When near-interfacial V_O defect containing 2 added H atoms, a-SiO$_2$ on a-InGaZnO$_4$ (0.8 Å from interface 1 on the amorphous InGaZnO$_4$ side) is calculated with DFT-r2SCAN (remark: one site in one model; a lower structure may be missing; the passivant doesn't stay bonded at the defect; includes a wider rearrangement of the stack; an unsure charge correction; its depth differs with its charge; not checked against measurements), the E$_b$ relative to 2 free H atoms (positive if bound), E$_F$ at the VBM of a-InGaZnO$_4$ is 9.63 eV, the binding energy of 2 H relative to free atoms (positive = bound), with the Fermi level at midgap of amorphous InGaZnO$_4$ is 8.12 eV and the E$_b$ relative to 2 free H atoms (positive if bound), E$_F$ at the CBM of a-InGaZnO$_4$ is 6.61 eV.

When near-interfacial V_O defect containing 2 added H atoms, a-Al$_2$O$_3$ on a-InGa$_3$Zn$_2$O$_8$ (0.7 Å from interface 1 on the amorphous Al$_2$O$_3$ side) is calculated with DFT-HSE06 (remark: one site in one model; includes a wider rearrangement of the stack; not checked against measurements), the energy released on binding 2 free H atoms at constant charge +1 is 3.88 eV and the energy released on binding 2 free H atoms at constant charge 0 is 5.72 eV.

When an O vacancy with added 2 H near the interface of amorphous Al2O3 on amorphous InGaZn4O7 (0.2 Å into the amorphous Al2O3 from interface 1) is calculated with DFT-HSE06 (remark: one site in one model; not checked against measurements), the energy released on binding 2 free H atoms at constant charge 0 is 4.75 eV.

When near-interfacial V_O defect containing 2 added H atoms, a-HfO$_2$ on a-InGa$_3$Zn$_2$O$_8$ (1.0 Å from interface 1 on the amorphous HfO$_2$ side) is calculated with DFT-HSE06 (remark: one site in one model; includes a wider rearrangement of the stack; a lower structure may be missing; not checked against measurements), the energy released on binding 2 free H atoms at constant charge +2 is 4.31 eV.

When an O vacancy with added 2 H near the interface of amorphous HfO2 on amorphous InGaZn4O7 (1.8 Å into the amorphous HfO2 from interface 1) is calculated with HISS (remark: one site in one model; the defect moves or rebonds away from this site; a lower structure may be missing; the passivant doesn't stay bonded at the defect; not checked against measurements), the E$_b$ relative to 2 free H atoms (positive if bound), E$_F$ at the VBM of a-InGaZn$_4$O$_7$ is 11.31 eV, the binding energy of 2 H relative to free atoms (positive = bound), with the Fermi level at midgap of amorphous InGaZn$_4$O$_7$ is 7.91 eV and the E$_b$ relative to 2 free H atoms (positive if bound), E$_F$ at the CBM of a-InGaZn$_4$O$_7$ is 4.52 eV.

When an In vacancy with added 2 H near the interface of amorphous Al2O3 on amorphous In3GaZn2O8 (2.3 Å into the amorphous In3GaZn2O8 from interface 1) is calculated with HISS (remark: one site in one model; the defect moves or rebonds away from this site; not checked against measurements), the energy released on binding 2 free H atoms at constant charge +1 is 9.69 eV and the binding energy of 2 H relative to free atoms (positive = bound), with the Fermi level at midgap of amorphous In$_3$GaZn$_2$O$_8$ is 9.69 eV.

We ran HISS on near-interfacial V_O defect containing 2 added H atoms, a-Al$_2$O$_3$ on a-InGaZnO$_4$ (1.5 Å from interface 1 on the amorphous InGaZnO$_4$ side) (remark: one site in one model; the carrier is trapped on other atoms nearby; not checked against measurements) and found that its E$_b$ relative to 2 free H atoms (positive if bound), E$_F$ at the CBM of a-InGaZnO$_4$ is 5.60 eV.

We ran DFT-r2SCAN on near-interfacial V_O defect containing 2 added H atoms, a-HfO$_2$ on a-In$_2$O$_3$ (5.4 Å from interface 1 on the amorphous HfO$_2$ side) (remark: one site in one model; not checked against measurements) and found that its energy released on binding 2 free H atoms at constant charge 0 is 5.99 eV.